hexagonal ScIrSn (space group P-62m)
functional: DFT-r2SCAN
absorption cross section per particle volume (C_abs/V) for a small sphere immersed in water, 400 to 700 nm: 9.6 μm²/μm³
absorption cross section per particle volume (C_abs/V) for a small sphere immersed in water, 700 to 1350 nm: 6.2 μm²/μm³

orthorhombic Sr3Pd2Ge3 (space group Cmcm)
functional: DFT-r2SCAN
absorption cross section per particle volume (C_abs/V) for a small sphere immersed in water, 400 to 700 nm: 26 μm²/μm³
absorption cross section per particle volume (C_abs/V) for a small sphere immersed in water, 700 to 1350 nm: 7.7 μm²/μm³

tetragonal ZrCu2 (space group I4/mmm)
functional: DFT-r2SCAN
absorption cross section per particle volume (C_abs/V) for a small sphere immersed in water, 400 to 700 nm: 15 μm²/μm³
absorption cross section per particle volume (C_abs/V) for a small sphere immersed in water, 700 to 1350 nm: 4.1 μm²/μm³

Nb3MnGa2C2 (space group P3m1)
functional: DFT-r2SCAN
absorption cross section per particle volume (C_abs/V) for a small sphere immersed in water, 400 to 700 nm: 11 μm²/μm³
absorption cross section per particle volume (C_abs/V) for a small sphere immersed in water, 700 to 1350 nm: 4.9 μm²/μm³